First-principles data

PBEsol predicts that the (110) surface of zircon-type ZrSiO4 (9.4 Å thin film) has a surface energy of 1.27 J/m².
PBEsol predicts that the (001) surface of rock-salt ScSb (space group Fm-3m) (5.9 Å film) (remark: doubtful) has a DOS near E_F (about ±0.2 eV) of 0.141 states/eV per atom.
PBE+rVV10L predicts that the (11-20) surface of WC-type tungsten mononitride (14.3 Å thin film) has a DOS near E_F (about ±0.2 eV) of 0.524 states/eV per atom.
r2SCAN gives ordered Zn0.5Cd0.5As2 (space group F222) a volume of 23.4 A^3/atom.
PBE gives a Ti-for-Zr substitution (site 1 of 2) in Zr4WC5 (space group R-3m) (1 in every 16 substituted) a ΔE_sub of 0.29 eV.
PBEsol predicts that the (010) surface of AgCu4Al5 (space group Cm) (6.1 Å thin film) has a DOS near E_F (about ±0.2 eV) of 0.319 states/eV per atom.
HSE06 predicts that a slab cut parallel to the (001) plane of SiO2 (silicon dioxide) (ca. 8 Å thick) has an ionisation energy of 8.17 eV.
r2SCAN gives the (100) surface of LuOs2Si2 (space group I4/mmm) (6.2 Å thin film) (remark: doubtful: it includes the strain energy of another functional's geometry) a surface energy of 2.58 J/m².
PET-OMAD-S (machine-learned potential) gives GaGe8Si3 (space group P1) (middle pair) a defect pairing energy (negative when pairing is favourable) of 0.317 eV.
WC predicts that ordered TiGe0.5Si1.5 (space group P2/c) has a calculated energy gap of 0.00 eV.
PBE+D3(BJ) predicts that ZrSnSSe3 (space group Cm) has a calculated energy gap of 0.37 eV.
PBE+D3(BJ) predicts that a sheet of BiSbSe3 (space group R3m) (2 layers) (remark: doubtful) has an electron affinity of 4.95 eV.
PBEsol predicts that a neutral Si vacancy (site 5 of 5) in ordered Ge0.5Si2.5N4 (space group Pm) (calculated in a cell of 28 atoms) has an average outward relaxation of the first-neighbor shell around the defect of 0.154 angstrom and a maximum host-atom displacement of 0.185 angstrom.
SevenNet-l3i5 (machine-learned potential) gives Li7ZnSi4 (space group R-3m) (long dopant–dopant distance) a defect pairing energy (negative when pairing is favourable) of 0.039 eV.
MACE-MPA-0 (machine-learned potential) predicts that Ba2ZrTaO6 (space group Fm-3m) has a G_VRH of 75.04 GPa, a Young's modulus (Voigt–Reuss–Hill average) of 192.4 GPa, a maximum zone-centre vibrational frequency of the computational cell of 637.5 1/cm, a VRH Poisson's ratio of 0.282, a longitudinal wave velocity of the polycrystalline aggregate of 5.850 km/s and a polycrystalline shear wave velocity of 3.222 km/s.
PBEsol predicts that the (001) surface of Ti3Sn2Sb2 (space group C2/m) (10.7 Å film) has a surface energy of 0.72 J/m².